zirconium boride (P6/mmm, no. 191), AlB2-type structure, in shear on (10-10) along [-12-10], other stresses relaxed by RPBE → shear component of the Cauchy stress at an imposed shear strain of 18.4% 35.1 GPa, shear component of the Cauchy stress at an imposed shear strain of 19.1% 35.2 GPa, shear component of the Cauchy stress at an imposed shear strain of 19.7% 35.2 GPa, shear component of the Cauchy stress at an imposed shear strain of 20.4% 34.5 GPa, shear component of the Cauchy stress at an imposed shear strain of 21% 33.7 GPa
rutile GeO2 (P42/mnm), interstitial H, in its lowest form at each charge by HSE06 (remark: not checked against measurements) → defect relaxation volume in charge state +1 at E<sub>F</sub> = E<sub>VBM</sub> 3.1 Å3, relaxation volume ΔV<sub>rel</sub> of the +1 charge state, Fermi energy at the conduction band edge 11.6 Å3, biaxial strain coefficient of the formation energy ((001) plane, tensile strain positive) in charge state +1, Fermi energy at the valence-band maximum -72 meV/%, strain derivative of the defect formation energy for uniaxial stress along [100] (tensile strain positive), charge state +1, E<sub>F</sub> at the VBM, minimum over defect orientations -59 meV/%, upper limit over orientations of the formation energy vs. tensile strain slope, uniaxial stress along [100], charge +1, Fermi energy at the valence band edge 19 meV/%
amorphous In-Ga-O with In:Ga = 1:1, O atom (bonded to 2 In and 1 Ga; 3.04 Å from the defect) at interstitial H (charge +1; as a hydroxyl; nearest metals In at 2.7 Å, In at 2.7 Å, In at 2.7 Å, Ga at 3.0 Å and In at 3.3 Å) by LAK on r2SCAN geometries (remark: such values missed their lab check; a learned potential made the glass) → ¹⁷O quadrupolar coupling constant C_Q 5.45 MHz
anatase TiO2 with 1 La for Ti and 1 Ta for Ti in 8 formula units, lowest arrangement found, stress-free, space group P1, the ideal anatase cell's axes a ≤ b, single domain at 0 K and fixed strain by LDA (remark: the same calculation in r2SCAN+rVV10 missed its lab check; the cell is polar, so this may be a frozen ferroelectric's response) → mean static dielectric constant ε<sub>0</sub> 47.2, static dielectric constant along a 40.7, static κ along the b axis 75.9, ε<sub>c</sub>(0) 24.9
bixbyite indium sesquioxide, V<sub>O</sub>-F<sub>O</sub> pair, charge +1 by r2SCAN (remark: such values missed their lab check) → O 1s initial-state CLS (binding-energy scale, perfect-crystal reference) of one atom at a distance of 2.1 Å from the defect centre 0.80 eV, O 1s initial-state CLS (binding-energy scale, perfect-crystal reference) of one atom at a distance of 3.0 Å from the defect centre 0.42 eV, oxygen 1s initial-state core-level shift (CLS) in binding energy with respect to the pristine crystal, for the one atom with the lower value among 2 inequivalent types 3.2 Å from the center of the defect 0.58 eV, O 1s BE(defective) − BE(pristine), initial state only, single atom, higher-valued of 2 kinds of site at 3.2 Å from the defect centre 0.69 eV, O 1s initial-state CLS (binding-energy scale, perfect-crystal reference) of one atom at a distance of 3.4 Å from the defect centre 0.37 eV, O 1s initial-state CLS (binding-energy scale, perfect-crystal reference) of one atom at a distance of 4.0 Å from the defect centre 0.53 eV
methylated amorphous SiO2 (a model of SiOCH), with 2.8 Si-CH3 and 1.4 OH per nm², tris(acetylacetonato)iridium adsorbed on a full inhibitor layer of (dimethylamino)trimethylsilane (bound by SiMe3(NMe2) + H* → SiC3H9* + C2H7N; 0.7 per nm²), 1.45 nm² cell by HSE06-D3(BJ)//r2SCAN+rVV10 (remark: not checked against measurements; crowded by its periodic images; one patch of a glass that a learned potential made; the slab may have a lower form) → molecular adsorption energy (negative if bound) -1.16 eV
near-interfacial V_O in a stack of nitrided SiO<sub>2</sub> on the polar basal planes of 4H-SiC, 4.6 Å into the amorphous SiO2 from interface 1, the Si face, (0001), of 4H-SiC against nitrided SiO2, at a site bonded to 2 Si, Fermi level at the VBM of 4H-SiC, against O2 molecules by HSE06 (remark: one site in one model; not checked against measurements) → formation energy (q = +2) 6.11 eV, formation energy (q = +1) 6.61 eV, formation energy (q = 0) 6.11 eV, formation energy (q = -1) 10.22 eV
reaction MoO2Br2(g) + 3 SiH3CH3(g) → MoSi2(s) + SiBr2(g) + 2 CO(g) + 15/2 H2(g) + CH3(g) by CCSD(T) with measured sublimation enthalpies and rev-vdW-DF2's formation energy of the solid → enthalpy of reaction at 298 K 3.47 eV
Ru (P63/mmc), free-standing 0.47 nm diameter [10-10] nanowire, 6 atoms per repeat by PBEsol on rescaled r2SCAN geometries (remark: not checked against measurements) → per-atom excess energy E<sub>exc</sub> vs. bulk (0 K) 2.624 eV per atom, surface excess energy based on nominal area at 0 K 3.69 J/m^2
gaseous CF3COMe⁻, doublet, anion of: 1,1,1-trifluoroacetone by ωB97X-D3(BJ) → maximum C–F bond length 1.413 Å
the gas-phase reaction InCl3(OH2) → InCl3 + H2O by PBE0-D3(BJ) → In-O bond distance to the departing ligand in the reactant complex 2.297 Å, sum of Wiberg-Mayer bond orders to the leaving ligand 0.27, inverse compliance constant of the breaking bond 71 N/m, net Bader charge on the leaving group in the reactant 0.07 e, D<sub>e</sub> to unrelaxed fragments 90 kJ mol⁻¹
amorphous Ga2O3, O atom (bonded to 3 Ga; 2.40 Å from the defect) (the higher in coupling of 2 such) at an O vacancy holding two H (charge 0; as two H on metals; the missing O was bonded to 4 Ga; nearest metals Ga at 1.8 Å, Ga at 2.1 Å, Ga at 2.2 Å, Ga at 2.3 Å and Ga at 3.2 Å) by LAK on r2SCAN geometries (remark: such values missed their lab check; a learned potential made the glass) → ¹⁷O quadrupolar coupling constant C_Q 5.38 MHz
AlN(0001), with NH2 on three in four of the top Al atoms and NH3 on the rest, Al atom (bonded to 3 Cl, and to 3 N of the surface) of intact adsorbed AlCl3, coverage 1.00 per nm² by PBEsol ΔSCF on r2SCAN+rVV10 geometries (remark: not checked against measurements; the slab has an unscreened polarization field) → Al 2p3/2 binding energy shift relative to Al bonded to 3 Cl in gas-phase AlCl<sub>3</sub> -5.02 eV
homogeneous gas reaction in which WBr5 and Si2H6 swap ligands to yield WHBr4 and SiH3SiH2Br by ωB97X-D3(BJ) → length of the first reactant's tungsten–bromine bond undergoing reaction 2.39 Å, Mayer bond order of the reacting W-Br bond in the first reactant 1.20, atomic charge of W in the first reactant from Hirshfeld population analysis 0.39 e, reacting Si-H bond distance in reactant 2 1.49 Å, Mayer bond order (MBO) of the reactive Si–H bond in the second reactant 0.95, reaction-site Si charge in the second reactant from Hirshfeld population analysis 0.2 e
oxygen vacancy near the a-HfO<sub>2</sub>/a-SiO<sub>2</sub> interface, 2.7 Å into the amorphous HfO2 from interface 1, at a site bonded to 3 Hf, Fermi level at the VBM of amorphous HfO2, against O2 molecules by HSE06 (remark: one site in one model; not checked against measurements) → formation energy (q = 0) 6.53 eV
OH-terminated amorphous TiO<sub>2</sub> (4.1 OH nm⁻²), bis(ethylcyclopentadienyl)ruthenium adsorbed on a full inhibitor layer of pyridine (bound by pyridine + H* → C5H6N*; 1.4 per nm²), 1.46 nm² cell by r2SCAN+rVV10 (remark: not checked against measurements; one patch of a glass that a learned potential made; the reference layer relaxed to a lower form) → molecular adsorption energy (negative if bound) -0.98 eV
the aqueous cleavage of the Si-O bond of Si(OH)3-OPO(OH)2 (a cluster model of phosphosilicate glass) by HF2⁻, 3 further explicit waters, etchant at 1 mol/L, associative path by LC-ωPBE-D3(BJ)/SMD//B3LYP-D4 (remark: this method missed its lab check; the change with temperature is unreliable) → per-bond log10 TST rate (rate in s⁻¹) for 1 M etchant at T = 80 °C 8.3
second transition state in the aqueous cleavage of the Si-H bond of Si(BH3⁻)(SiH3)(OH)-H (a cluster model of silicon with boron) by OH⁻, 3 further explicit waters, etchant at 1 mol/L, associative path; at this point: Si-H breaks by ωB97M-V/SMD//B3LYP-D4 (remark: continuum solvation is poor at so high a charge) → WBI(Si–H_leaving) 0.26, partial charge on the central Si from IAO population analysis 1.07 e, IAO-derived partial atomic charge on the H being displaced -0.47 e
reaction 3 Ni(CH2CHCH2)Cp(g) + 1/2 [AlCl3]2(g) + 9/10 H2(g) → Ni3Al(s) + 24/5 CpH(g) + 3 HCl(g) by optB88-vdW//rev-vdW-DF2 (remark: this method missed its lab check, putting depositions too far uphill) → ΔE<sub>el</sub> for the reaction 1.45 eV, Δ<sub>r</sub>G at 200 °C, p<sub>i</sub> = 1 bar for every gas -1.00 eV, Δ<sub>r</sub>G at 300 °C, p<sub>i</sub> = 1 bar for every gas -1.48 eV, Δ<sub>r</sub>G at 400 °C, p<sub>i</sub> = 1 bar for every gas -1.93 eV
H-transfer step from adsorbed SiH<sub>2</sub>Cl to the Mo(110) surface, SiH<sub>2</sub>Cl* → SiHCl* + H* by harmonic transition-state theory on optB88-vdW//rev-vdW-DF2 (remark: the same calculation in rev-vdW-DF2 missed its lab check on barriers) → log10 of the rate constant of the forward reaction in s⁻¹ at 200 °C 11.6, log10 of the rate constant of the forward reaction in s⁻¹ at 300 °C 11.8, log10 of the rate constant of the forward reaction in s⁻¹ at 400 °C 11.9, log10 of the reverse reaction rate per site in s⁻¹ at unit coverages and 300 °C 8.3
amorphous InGaZnO<sub>4</sub> quenched at 270 K/ps, Ga atom (neighbours O at 1.81, 1.89, 1.95 and 2.17 Å; H at 1.58 Å; nearest metal Zn at 2.88 Å; 1.58 Å from the defect) at interstitial H (charge -1; as H on metal; nearest metals Ga at 1.6 Å, Ga at 2.2 Å, In at 2.2 Å, Ga at 2.8 Å and Zn at 3.0 Å) by r2SCAN (remark: such values missed their lab check; a learned potential made the glass; usually not the lowest form at this charge) → C_Q(⁷¹Ga) 15.4 MHz, electric field gradient asymmetry parameter 0.77
amorphous 2:1:3 indium-gallium-zinc oxide, O atom (bonded to 2 In and 2 Zn at 2.01 to 2.23 Å) (the lower in coupling of 2 such), defect-free, quenched sample 2 by LAK on r2SCAN geometries (remark: such values missed their lab check; a learned potential made the glass) → ¹⁷O quadrupolar coupling constant C_Q 2.63 MHz
monoclinic ZrO<sub>2</sub> (P21/c) alloyed with Ti at 6.25% of the metal sites, clamped to the polar phase's (001) plane at +1% biaxial strain, in its own lowest orientation, one quasi-random Zr30Ti2O64 cell by r2SCAN+rVV10 → mean Z* of Ti 5.13 e, mean Z* of Zr 5.31 e, mean Z* of O -2.65 e
the gas-phase dissociative ionization e⁻ + As(vinyl)3 → As(vinyl)2 + C2H3⁺ + 2 e⁻ by CCSD(T)//ωB97X-D3(BJ) (remark: not checked against measurements) → reaction threshold energy from thermochemistry at 0 K 11.53 eV